DFT results

r²SCAN gives RbScTe2 (space group R-3m, No. 166) (uniaxial strain ∥ [1-100]: +0.5%) (remark: without LO-TO splitting) a top optical phonon of 234 cm⁻¹.

GGA-PBEsol gives AgAuCuZn (space group Pmmm, No. 47) (using the RhAuCuZn cell parameters) a mean distance to the nearest neighbour of 2.611 Å and a mean distance from the Ag site to its 12 nearest neighbours of 2.696 Å.

BLYP predicts that In3SbSe2 (space group Immm, No. 71) (external pressure of 0.5 GPa) has a volume of 29.1 Å³ per atom.

DFT-LDA gives Al6As5Sb (space group C222, No. 21) a computed smallest direct gap of 1.082 eV.

SCAN+rVV10 predicts that Mg2Rh6C (space group Fm-3m) has a density of states within about 0.2 eV of the Fermi level of 0.638 states/eV per atom.

PET-OMat-S (machine-learned potential) gives B5N3PAs (space group Imm2, No. 44) a bulk modulus of 230 GPa.

r²SCAN predicts that BaAg2HfSe2S2 (space group C2, No. 5) has a mean electronic relative permittivity of 6.188 and a long-wavelength refractive index (mean over directions) of 2.488.

SevenNet-0 (machine-learned potential) gives HfVSi2C4 (space group P3m1, No. 156) a volume of 11.9 Å³ per atom.

SevenNet-l3i5 (machine-learned potential) gives Cs2AuBr (space group P4/mmm, No. 123) a bulk modulus of 13 GPa.

BLYP gives CrPt4Pd (space group Pmmm, No. 47) a net moment of 0.34 μB per atom.

PET-MAD-S 1.6 (machine-learned potential) predicts that ZrTi3Ag4In4 (space group P-43m) has a shear modulus (Hill average) of 25.74 GPa, a Young's modulus (Hill average) of 70.27 GPa, a highest zone-centre vibration of the computed cell of 216.2 cm⁻¹, an energy of mixing from ZrAgIn and TiAgIn in the F-43m structure of 8.120 meV/atom, a Poisson's ratio (Hill average) of 0.365 and a longitudinal speed of sound in a polycrystal of 4.089 km/s.

HSE gives Al2In2PAsSb2 (space group Cm, No. 8) (ε = -1.5% along [100], all other strain components zero) a computed smallest direct gap of 0.485 eV, an energy relative to the unstrained cell of 2.332 meV/atom and a uniaxial stress, positive in tension of -1.797 GPa.

r²SCAN gives CsNaCdS2 (space group I-4m2) a lowest optical phonon at the zone centre (negative if imaginary) of 42.08 cm⁻¹, a mean electronic relative permittivity of 4.187, a long-wavelength refractive index (mean over directions) of 2.046 and a birefringence (extraordinary less ordinary index) of -0.151.

GGA-PBEsol gives Ta2V3C2N3 (space group P3m1, No. 156) an energy of formation of -0.85 eV per atom.

HSE predicts that AgTlTe (space group P4/nmm, No. 129) (remark: doubtful) has a mean electron mass of 0.18 electron masses.

HSE predicts that YScO4 (space group Cm, No. 8) has a computed smallest direct gap of 5.624 eV.